r2SCAN+D3(BJ) gives Cd_In (next to 1 In and 11 Pd) in Pd13In3 (space group Amm2) (1 out of 6) a density of electronic states g(E) within roughly 0.4 eV on either side of the Fermi level of 0.786 states/eV per atom.
r2SCAN+rVV10 gives Hf_Ba (q = 0) (6-fold site) in Ba2HfS4 (space group P21/m) (28-atom simulation cell, with respect to the elemental phases) a formation energy E_f of 4.7 eV.
PBEsol predicts that the (010) surface of Pb4SnS4Se (space group Cm) (8.4-Å-thick slab) has a surface energy per unit area of 0.3 J/m2.
HSE06 gives the (0001) surface of NiSn3 (space group P63/m) (7.9 Å film) (remark: doubtful: it includes the strain energy of another functional's geometry) a surface energy per unit area of 0.6 J/m2.
SCAN+rVV10 gives the (11-20) surface of Au2SnSb (space group R-3m) (8.1 Å film) a density of electronic states g(E) within roughly 0.2 eV on either side of the Fermi level of 0.500 states/eV per atom.
r2SCAN predicts that Mn substituting for Pd in Pt2PdNi6 (space group P42/mnm) (1 in 4) has a density of electronic states g(E) within roughly 0.4 eV on either side of the Fermi level of 1.014 states/eV per atom, a spin polarisation in the vicinity of the Fermi level of -68.40 %, a M_tot per cell of 26.92 Bohr magnetons and a maximum local spin moment of 3.883 Bohr magnetons.
optB88-vdW predicts that the (110) surface of Ti3Nb2Ru5 (space group P2/m) (11.2 Å film) has a work function Φ of 4.0 eV.
PBEsol predicts that Ag3In2Sb2 (space group P-1) (remark: doubtful: the cells may differ in a second way, such as a distortion that only some of them made, so their differences needn't come from the stated change) has a V/N of 23 Å³ per atom.
HSEsol gives the (010) surface of orthorhombic AISe (12.8-Å-thick slab) a calculated energy band gap of 1.6 eV. Experiment gives bulk AgInSe2 (chalcopyrite, I-42d) a band gap of 1.24 eV (direct).
MACE-MPA-0+D3(BJ) (machine-learned potential) gives BiSbOS2 (space group P4/nmm) a formation energy of -0.8 eV atom⁻¹.
mBEEF predicts that the (100) surface of LaPtPdGa2 (space group P4/nmm) (8.6 Å film) has a calculated energy band gap of 0.0 eV.
PET-OMat-S (machine-learned potential) predicts that Ni4Cu4Zn (space group I4/mmm) has an elastic constant C44 of 95.74 GPa, a Poisson's ratio (Voigt–Reuss–Hill average) of 0.323, a speed of sound (longitudinal, polycrystalline) of 5.328 km s⁻¹, a transverse acoustic velocity vT in polycrystalline form of 2.724 km s⁻¹ and a Debye temperature from elastic constants of 403.2 K.
PBEsol predicts that the (110) surface of Ca3ZrPd4 (space group P4/mmm) (7.2-Å-thick slab) (remark: doubtful) has a density of electronic states g(E) within roughly 0.2 eV on either side of the Fermi level of 0.498 states/eV per atom.
OFR2 predicts that MnFe6Pt3Ni4 (space group P4mm) has a formation energy of -0.1 eV atom⁻¹.
N12 gives a thin (11-20)-oriented layer of PbSnTe2 (roughly 9 Å in thickness, corresponding to a {110} face of the cubic parent) an electron affinity (EA) of 3.6 eV.
PBEsol predicts that the (10-10) surface of Sr6AlSb2 (space group P-62m) (7.5 Å film) has a surface energy per unit area of 0.5 J/m2.
r2SCAN gives La2PbSnO6 (space group R3) a lattice parameter a of 6.020 Å and a c-axis lattice parameter of 15.52 Å.
r2SCAN predicts that the (010) surface of Pt6Ni5P (space group Immm) (10.4-Å-thick slab) has an average nearest-neighbour interatomic distance of 2.427 Å, a film thickness (nucleus to nucleus) of 9.463 Å and a closest atom–atom distance of 2.309 Å.
PET-OMat-S (machine-learned potential) predicts that Sc2Ir3Zn (space group P-3m1) has an elastic constant C44 of 44.92 GPa, a Poisson's ratio (Voigt–Reuss–Hill average) of 0.351, a speed of sound (longitudinal, polycrystalline) of 4.321 km s⁻¹, a transverse acoustic velocity vT in polycrystalline form of 2.069 km s⁻¹ and a Debye temperature from elastic constants of 275.7 K.
PBEsol gives the (001) surface of silver(I) tellurite (Ag2TeO3) (space group P21/c) (7.2-Å-thick slab) a surface energy per unit area of 0.4 J/m2.
HSE06 predicts that La2CuCoGe4 (space group Pm) has a density of electronic states g(E) within roughly 0.4 eV on either side of the Fermi level of 0.325 states/eV per atom.
PET-OMat-S (machine-learned potential) gives In_Ga (q = 0) (site 1 of 2) in InGa2AlAs4 (space group Pm) (32-atom simulation cell, with respect to the elemental phases) a formation energy E_f of 0.3 eV.
MACE-MPA-0 (machine-learned potential) predicts that ScV4Ru5 (space group P4/mmm) has a formation energy of -0.3 eV atom⁻¹.
SG4 gives BeMg3S4 (space group I-42m) a V/N of 20 Å³ per atom.
r2SCAN predicts that Y_Ru (q = 0) in YRuSi (space group P4/nmm) (24-atom supercell) has a mean radial displacement of the defect's first coordination shell (positive outward) of 0.275 Å and a largest host-atom relaxation distance of 0.280 Å.
r2SCAN+D3(BJ) gives the (110) surface of TiV4Pt5 (space group P4/mmm) (3.8-Å-thick slab) a density of electronic states g(E) within roughly 0.2 eV on either side of the Fermi level of 1.192 states/eV per atom.
rev-vdW-DF2 gives the (110) surface of W5As4 (space group I4/m) (20.3-Å-thick slab) a density of electronic states g(E) within roughly 0.2 eV on either side of the Fermi level of 0.475 states/eV per atom.
HSE06 predicts that ZrNbSb (space group Fmmm) has a V/N of 21 Å³ per atom.
r2SCAN+rVV10 predicts that Fe_Ni (site 3 of 3) in Ca2IrNi4Sb3 (space group C222) (1 out of 12) has a density of electronic states g(E) within roughly 0.4 eV on either side of the Fermi level of 0.699 states/eV per atom, a spin polarisation in the vicinity of the Fermi level of -5.64 %, a M_tot per cell of 5.353 Bohr magnetons and a maximum local spin moment of 2.753 Bohr magnetons.
r2SCAN+rVV10 predicts that Ga_Al (site 2 of 2) in TaCo4Al3 (space group I4/mmm) (1 out of 12) has an energy of substitution of 0.6 eV.
PBEsol predicts that MoRuGe (space group P-6m2) (remark: without LO-TO splitting) has a maximum zone-center phonon frequency (no LO-TO splitting) of 294 cm⁻¹.
HSE06 gives V_Ni (q = 0) in LaNiRhSn2 (space group P4/nmm) (30-atom simulation cell, with respect to the elemental phases) (remark: doubtful: it includes the strain energy of another functional's geometry) a formation energy E_f of 1.0 eV.